cubic lanthanum sesquioxide (space group Ia-3, cubic), Cl interstitial by HSE06 (remark: this charge state isn't settled) → Cl–O nearest-neighbour bond length for charge +3 1.58 Å